First-principles data

[DFT-LDA] Sc₂InN₃ in #11: theoretical band gap = 1.15 eV
[HISS] Al3InO4 in Amm2: theoretical band gap = 3.33 eV
[G0W0+BSE] LaNbO4 in I41/a, -3% uniaxial strain along [001] (remark: doubtful): E_b (lowest direct exciton) = 0.871 eV, photon energy of the first optically allowed exciton resonance = 5.673 eV, refractive index n at 589 nm with electron-hole interaction = 2.122 [measured: unstrained LaNbO4 (C2/c): refractive index = 2.087 (at 589 nm, least principal value)]
[BLYP] NiCu3In2 in P-3m1: E_f = 0.08 eV per atom